Simulation summary

At the RPBE level, FeCoPd in P3m1 shows a net magnetic moment of 1.59 μB per atom.
According to GGA-PBE, TaWN2 in Pmm2 (biaxially strained by +3% in the (010) plane) has a volume of 11.1 Å³ per atom.
According to GGA-PBEsol, Ta3Nb4C7 in C2/m has a mean distance from the C site to its 6 nearest neighbours of 2.223 Å.
At the GGA-PBE level, InGaBN3 in Cm shows a computed smallest direct gap of 1.299 eV.
At the GGA-PBE level, TiVSi4 in Amm2 shows a density of 4.261 g/cm³, a mean distance to the nearest neighbour of 2.484 Å, a lattice constant a of 3.568 Å, a lattice constant b of 3.484 Å, a lattice constant c of 13.24 Å and a mean distance from the V site to its 10 nearest neighbours of 2.610 Å.
According to GGA-PBE, In5AlP6 in P3m1 (remark: without LO-TO splitting) has a highest zone-center phonon frequency of 423 cm⁻¹.
At the GGA-PBE level, ZnTiCO in R3m (biaxially strained by +1% in the (10-10) plane) shows a lowest optical phonon at the zone centre (negative if imaginary) of 134.0 cm⁻¹.
According to GFN1-xTB (tight binding), SnBi2Te4 in I-4m2 has a volume of 30.3 Å³ per atom.
At the GGA-PBEsol level, half-Heusler TiPtSn in F-43m (-3% biaxial strain in the (001) plane) (remark: without LO-TO splitting) shows a highest zone-center phonon frequency of 241 cm⁻¹.
At the PET-OMat-S (machine-learned potential) level, Ni3Pd in Pmm2 shows a formation energy of 0.07 eV per atom.
According to GGA-PBEsol, Mg2ZnO3 in P-3m1 (-1% uniaxial strain parallel to [0001]) has a lattice constant a of 3.003 Å, a lattice constant c of 7.235 Å, a density of 4.760 g/cm³, a mean distance to the nearest neighbour of 2.103 Å, a shortest distance from O to its first shell of neighbours of 2.093 Å and a longest distance from O to its first shell of neighbours of 2.133 Å.
At the GGA-PBE level, SiGe in R-3m (+1% uniaxial strain along [11-20]) shows a volume of 22.2 Å³ per atom.
At the PBE+U level, Li2FeSi2O6 in C2/c shows a largest spin moment on one atom of 3.730 μB.
According to revPBE, TaNb3 in Fm-3m has a density of states within about 0.2 eV of the Fermi level of 1.506 states/eV per atom and a mean Fermi velocity of 5.146 10⁵ m/s.
According to GGA-PBEsol, Al5P2As2Sb in Imm2 (remark: without LO-TO splitting) has a highest zone-center phonon frequency of 425 cm⁻¹.
At the r²SCAN level, Sn2Si4C5Ge in P3m1 (under biaxial strain of +3.6% in the (10-10) plane, other dimensions fixed) shows a density of states within about 0.4 eV of the Fermi level of 0.117 states/eV per atom, an energy relative to the unstrained cell of 40.19 meV/atom and a mean in-plane stress, positive in tension of 12.08 GPa.